{"formula": "one adsorbed Au atom on an Al(100) substrate", "xc": "GGA-PBEsol", "remark": "the same calculation in r2SCAN+rVV10 missed its lab check on barriers", "E_d (hopping, easiest direction) [eV]": 1.056, "E_a (exchange mechanism, adatom with surface atom) [eV]": 0.376}
{"formula": "one adsorbed Ni atom on an Rh(110) substrate", "xc": "GGA-PBEsol", "remark": "the same calculation in r2SCAN+rVV10 missed its lab check on barriers", "E_d (hopping, easiest direction) [eV]": 0.541, "adatom migration barrier for hopping in the second most favourable direction [eV]": 1.452}
{"formula": "isolated Co atom adsorbed on Ru(0001) covered by two pseudomorphic Ir overlayers", "xc": "RPBE", "remark": "not checked against measurements; the added element's arrangement is assumed", "E_d (hopping, easiest direction) [eV]": 0.241}
{"formula": "one adsorbed Ge atom on an W(110) substrate", "xc": "r²SCAN+rVV10", "remark": "this method missed its lab check on barriers", "E_d (hopping, easiest direction) [eV]": 0.705}
{"formula": "single Ta atom adsorbed on Cu(100) at a biaxial strain of −1.5%", "xc": "GGA-PBEsol", "remark": "not checked against measurements; functionals disagree on its spin", "E_d (hopping, easiest direction) [eV]": 0.798, "E_a (exchange mechanism, adatom with surface atom) [eV]": 0.762}